{"compound": "Pd3PtB", "space_group": "Immm", "method": "r2SCAN", "main component Vzz of the EFG tensor at Pt [×10²¹ V/m²]": 2.65, "platinum electric field gradient (EFG) asymmetry parameter": 0.33, "boron electric field gradient (EFG) asymmetry parameter": 0.15}
{"compound": "monolayer ZrSe2 on NiSi2(111)", "method": "r2SCAN+rVV10", "sheet-induced vacuum level shift [eV]": 0.478}
{"compound": "hexagonal Nb3MnSe6", "space_group": "No. 182", "method": "r2SCAN + spin-orbit coupling", "magnetocrystalline anisotropy constant [MJ/m³]": -0.35, "E_MCA [meV per magnetic atom]": -0.46}
{"compound": "AgCuIn2Se4", "space_group": "I-4", "system": "holes", "method": "HSE06 + spin-orbit coupling", "Seebeck coefficient S at T = 600 K and doping concentration 1e+18 cm⁻³ [μV/K]": 618, "Seebeck coefficient S at T = 600 K and doping concentration 1e+19 cm⁻³ [μV/K]": 422, "Seebeck coefficient S at T = 600 K and doping concentration 1e+20 cm⁻³ [μV/K]": 236, "Seebeck coefficient S at T = 600 K and doping concentration 1e+21 cm⁻³ [μV/K]": 104}
{"compound": "tetragonal ZnNaAs", "space_group": "No. 129", "method": "HSE06 + spin-orbit coupling", "undoped Seebeck coefficient at 600 K in the density-of-states scattering model [μV/K]": -927, "undoped Seebeck coefficient at 900 K in the density-of-states scattering model [μV/K]": -608}
{"compound": "monoclinic Mg3CaGeN4", "space_group": "No. 8", "system": "Ge-site vacancy", "method": "r2SCAN with HSE06 band edges", "unpaired electron number in the q = -2 state": 2}
{"compound": "orthorhombic SnCoTi", "space_group": "No. 62", "method": "r2SCAN + spin-orbit coupling", "magnetocrystalline anisotropy constant [MJ/m³]": 0.22, "E_MCA [meV per magnetic atom]": 0.070}
{"compound": "orthorhombic ordered Sn0.5Ge0.5Te", "space_group": "No. 62", "method": "HSE06 + spin-orbit coupling", "c-axis Seebeck coefficient αc (undoped, T = 300 K) [μV/K]": -335, "c-axis Seebeck coefficient αc (undoped, T = 600 K) [μV/K]": -214, "c-axis Seebeck coefficient αc (undoped, T = 900 K) [μV/K]": -197}